Hf2CoCuSn2 (I-42d), (103) surface, no spin | DFT-r2SCAN (remark: may be polar) | γ_surf 2.06 J/m²